DFT results

Calculations on an O atom (bonded to 1 In, 2 Ga and 1 Zn at 1.90 to 2.24 Å) in low-density a-InGaZnO4 (ρ = 5.53 g/cm³) (defect-free, quenched sample 1) with DFT-r2SCAN (remark: such values missed their lab check; a learned potential made the glass) yield an oxygen-17 quadrupolar coupling C_Q of 2.32 MHz and a ηQ of 0.40.